DFT results

r²SCAN gives Ta2CoSi2 (space group C2/m) a resistivity × MFP, worst axis of 46.2 ×10⁻¹⁶ Ω m². r2SCAN+U shifted to the HSE06 gap gives SrMn₃(P₂O₇)₂ (space group P2₁/c, No. 14) a RI at 589 nm (along b) of 1.67, a refractive index (589 nm, nearly ⊥ bc plane) of 1.68 and a refractive index n for 589 nm light polarised at 9° to the c axis of 1.69.